4H-CSi, Zn substituting for Si, 4H polytype, charge +1, spin 3/2, on the hexagonal site of Si, about C3v symmetry, nucleus: C with 3 Si at 1.87 Å and 1 Zn at 2.08 Å, with the most spin, mean of 4 alike; DFT-HSE06; A_iso(¹³C): 11.6 MHz; axial component b of the carbon-13 hyperfine tensor (A∥ = a + 2b): 12.5 MHz; N↑ − N↓ in the atom's Voronoi cell: 0.433 electrons; s-orbital spin population in the atom's PAW sphere: 0.013 electrons; atomic p spin population ρp (PAW sphere): 0.239 electrons